We ran r2SCAN+rVV10 on Mo(110) precovered with 0.5 ML O in threefold hollow sites (2×1), with 14.3 F/nm² then adsorbed (A = 1.12 nm² per surface cell) (remark: a rebuilt layer, which a real surface needn't reach; from a provisional projection) and found that its mean F-Mo ICOHP (added F bonded to 2 Mo) is -3.03 eV and its mean F-Mo bond order ICOBI (added F bonded to 2 Mo) is 0.34.